| formula | space group | system | functional | remark | γ_surf [J m⁻²] | observed |
|---|---|---|---|---|---|---|
| hcp Au | No. 194 | (11-20) face, 5.7 Å film | PBEsol | - | 1.2 | Au (Fm-3m): mean surface energy 1.4 J/m² (solid-vapor) |
| C2InSnTi4 | No. 187 | (11-20) face, 4.7 Å film | LDA | doubtful: it includes the strain energy of another functional's geometry | 2.4 | - |
| BaCu2Si | No. 59 | (100) face, 12.5 Å film | rev-vdW-DF2 | - | 0.9 | - |
| Fe7Ni3 | No. 12 | (100) face, 12.6 Å film | HSE06 | doubtful: it includes the strain energy of another functional's geometry | 1.9 | - |
| RbKSb2S4 | C2 | (100) surface, 15.2 Å film | r²SCAN | - | 0.2 | - |
| InY8Zn2 | No. 12 | (110) face, 4.8 Å film | r²SCAN | - | 1.1 | - |
| InLaMgSr | No. 216 | (110) face, 8.4 Å film | HSE03 | doubtful: it includes the strain energy of another functional's geometry | 0.7 | - |
| Cu2GeHgS3Te | No. 8 | (010) face, 11.9 Å film | rev-vdW-DF2 | doubtful: it includes the strain energy of another functional's geometry | 0.5 | - |
| C8La | No. 191 | (10-11) face, 9.5 Å film | r²SCAN | - | 1.6 | - |
| CoPtW2 | No. 139 | (100) face, 3.8 Å film | HSE06 | doubtful: it includes the strain energy of another functional's geometry | 3.0 | - |
| BaSe4TiZn | No. 125 | (100) face, 4.1 Å film | PBEsol | - | 0.3 | - |
| Ti2NbIn | Fm-3m | (110) surface, 9.2 Å film | PBEsol | - | 1.9 | - |
| Ba2I2MgS2 | No. 139 | (100) face, 12.4 Å film | r²SCAN | - | 0.5 | - |
| AgPd8Zn2 | No. 12 | (100) face, 19.6 Å film | HSE06 | doubtful: it includes the strain energy of another functional's geometry | 1.5 | - |
| Au3Sb2 | No. 55 | (010) face, 12.6 Å film | PBEsol | - | 0.5 | - |
| Cu2In | No. 63 | (001) face, 6.4 Å film | HSE06 | doubtful: it includes the strain energy of another functional's geometry | 0.9 | - |
| AuPSr | No. 71 | (100) face, 8.6 Å film | PBEsol | - | 1.0 | - |
| S2TeZn3 | No. 44 | (100) face, 9.9 Å film | r2SCAN+SOC | - | 0.4 | - |
| Al3Si2Y2 | No. 12 | (100) face, 9.9 Å film | PBEsol | - | 1.4 | - |
| SrAu3Si2 | C2/m | (100) surface, 7.3 Å film | r2SCAN+D3(BJ)-ATM+SOC | doubtful: it includes the strain energy of another functional's geometry | 1.0 | - |
| Ba2O3Pd | No. 71 | (001) face, 13.2 Å film | PBEsol | - | 0.5 | - |
| FNTh | No. 166 | (10-10) face, 3.4 Å film | sX-LDA | doubtful: it includes the strain energy of another functional's geometry | 1.5 | - |
| BiFrNa2 | No. 59 | (010) face, 7.6 Å film | r²SCAN | - | 0.2 | - |
| Ca2CuFeO3Se | No. 129 | (100) face, 7.6 Å film | PBEsol | - | 0.8 | - |